Calculated properties

| crystal | case | method | remark | result |
|---|---|---|---|---|
| non-crystalline Al₂O₃ with 7.2 surface OH groups per square nanometer | inhibitor layer of phenol (bound by phenol + OH* → C6H5O* + H2O), 1.11 nm² surface unit cell | optB88-vdW//r2SCAN+rVV10 | r2SCAN+rVV10 missed its lab check on layers' densities and losses; one patch of a glass that a learned potential made; the slab has a lower form | stepwise reaction energy per added molecule for a coverage increase from 0 to 0.9 molecules/nm² -0.63 eV; stepwise reaction energy per added molecule for a coverage increase from 0.9 to 1.8 molecules/nm² -0.53 eV; stepwise reaction energy per added molecule for a coverage increase from 1.8 to 2.7 molecules/nm² -0.41 eV; stepwise reaction energy per added molecule for a coverage increase from 2.7 to 3.6 molecules/nm² -0.45 eV; stepwise reaction energy per added molecule for a coverage increase from 3.6 to 4.5 molecules/nm² 0.24 eV |
| Cu(111) (clean surface) | inhibitor layer of FC6H4NH2 (bound by FC6H4NH2 → C6H5NF* + ½ H2), 1.48 nm² surface unit cell | RPBE//r2SCAN+rVV10 | r2SCAN+rVV10 missed its lab check on layers' densities and losses | stepwise reaction energy per added molecule for a coverage increase from 0 to 0.7 molecules/nm² 1.35 eV; stepwise reaction energy per added molecule for a coverage increase from 0.7 to 1.3 molecules/nm² 1.27 eV; stepwise reaction energy per added molecule for a coverage increase from 1.3 to 2 molecules/nm² 1.39 eV; stepwise reaction energy per added molecule for a coverage increase from 2 to 2.7 molecules/nm² 1.05 eV; stepwise reaction energy per added molecule for a coverage increase from 2.7 to 3.4 molecules/nm² 0.97 eV; stepwise reaction energy per added molecule for a coverage increase from 3.4 to 4 molecules/nm² 1.23 eV |
| methylated a-SiO₂ (SiOCH model) with 2.8 Si-CH₃ and 1.4 OH per nm² | inhibitor layer of chlorotrimethylsilane (bound by SiMe3Cl + H* → SiC3H9* + HCl), 1.45 nm² surface unit cell | ωB97M-V//r2SCAN+rVV10 | r2SCAN+rVV10 missed its lab check on layers' densities and losses; another form might fill its gaps; one patch of a glass that a learned potential made; the slab may have a lower form; this layer may not form | stepwise reaction energy per added molecule for a coverage increase from 0 to 0.7 molecules/nm² -0.35 eV; stepwise reaction energy per added molecule for a coverage increase from 0.7 to 1.4 molecules/nm² 0.81 eV |
| bare monoclinic HfO2(001) | ordered monolayer of the alcohol C12H26O (R-OH → RO* + H*, R = dodecyl, H* on a surface anion) | rev-vdW-DF2 | not checked against measurements; a small difference, which magnifies errors; at one density or more, includes a rearrangement of the surface | reaction energy per additional molecule as coverage goes from 2.53 to 3.79 nm⁻² (negative if favourable) -2.9 eV |